Within r2SCAN+rVV10, LiPdCl4 (P21/c) is found to have a mean electron mass of 11.00 electron masses.

Within r2SCAN+rVV10, C18H15ClN2O2 (P-1) is found to have a mean electron mass of 9.40 electron masses.

Within r2SCAN, orthorhombic Sm3RuO7 (Amm2, #38) is found to have a mean electron mass of 3.20 electron masses.

Within r2SCAN, tetragonal YCuMg30O32 (P4/mmm, #123) is found to have a mean electron mass of 0.37 electron masses.

Within r2SCAN+rVV10, monoclinic C6H16F4N2Si (P21, #4) is found to have a mean electron mass of 1.40 electron masses.

cubic NaLi3TiSe4 (P-43m, #215) was studied in r2SCAN+rVV10, where its mean electron mass equals 2.50 electron masses.

Within r2SCAN+rVV10, Tl3Y3PaS8 (R-3m) is found to have a mean electron mass of 1.90 electron masses.

double perovskite Ba2HoSbO6 was studied in r2SCAN, where its mean electron mass equals 0.41 electron masses.

tetragonal H2S (I41/acd, #142) was studied in r2SCAN+rVV10, where its mean electron mass equals 0.71 electron masses.

Within r2SCAN+rVV10, rhombohedral Fr3Ag3As2 (R-3m, #166) is found to have a mean electron mass of 0.38 electron masses.

Within r2SCAN+rVV10, tetragonal Cs4VS4 (P42/nmc, #137) is found to have a mean electron mass of 4.90 electron masses.

Within r2SCAN+rVV10, monoclinic Rb3Bi2NpTe6 (C2/m, #12) is found to have a mean electron mass of 0.65 electron masses.

Within r2SCAN, orthorhombic Ca8In2SiN4 (Ibam, #72) is found to have a mean electron mass of 0.95 electron masses.

Within r2SCAN, LaPO4 (P21/c) is found to have a mean electron mass of 34.00 electron masses.

triclinic C8H9NO3 (P-1, #2) was studied in r2SCAN+rVV10, where its mean electron mass equals 4.90 electron masses.

thiospinel Co2FeS4 was studied in r2SCAN, where its mean electron mass equals 1.10 electron masses.